Computed values

Task: estimate the harmonic transition-state theory on RPBE//rev-vdW-DF2 result for cyclo[C(CHCH$_3$)CHCH(O)CHCHCH]* + O* → cyclo[C(CHCH$_2$)CHCH(O)CHCHCH]* + OH* on Mo(111).
Answer: log10 of the forward reaction rate per site in s⁻¹ at unit coverages and 200 °C 5.7, log10 of the forward reaction rate per site in s⁻¹ at unit coverages and 300 °C 7.0, log10 of the forward reaction rate per site in s⁻¹ at unit coverages and 400 °C 7.8 and log10 k$_b$ (s⁻¹ per site, unit coverages) at 300 °C 7.5

Q: What does harmonic transition-state theory on r2SCAN+rVV10//rev-vdW-DF2 give for the reaction Ru(C6H6)(chd)* → Ru(cyclo[CCHCHCHCHCH])(chd)* + H* on Ru(0001) precovered with 1.3 C6H6 per nm² (1.59 nm² cell, chd: 1,3-cyclohexadiene) (remark: the same calculation in rev-vdW-DF2 missed its lab check on clean surfaces' barriers; the barrier may be too high, as the path starts above the reactants' lowest state)?
A: The lg(k$_{fwd}$/s⁻¹) at 200 °C is 7.0, the lg(k$_{fwd}$/s⁻¹) at 300 °C is 8.0, the lg(k$_{fwd}$/s⁻¹) at 400 °C is 8.8 and the log10 k$_b$ (s⁻¹ per site, unit coverages) at 300 °C is -15.1.